At the WC level, the (100) surface of Ca2Cu3O5 (space group Cmmm) (3.8 Å film) shows a mean density of states in a window of roughly ±0.2 eV centred on E_F of 0.618 states/eV per atom. At the PBEsol level, a (110) film of PdAu8 (about 12 Å thick ({100} on the underlying cubic axes), with Pt for the outermost Au) shows a mean density of states in a window of roughly ±0.2 eV centred on E_F of 1.168 states/eV per atom. At the r2SCAN level, the Co1 Ge1 V1(100) surface (space group Pnma) (14.9 Å thin film) shows a mean density of states in a window of roughly ±0.2 eV centred on E_F of 0.578 states/eV per atom. At the LDA level, the (11-20) surface of Zr4CuC2N (space group R-3m) (4.9 Å film) shows a mean density of states in a window of roughly ±0.2 eV centred on E_F of 0.553 states/eV per atom.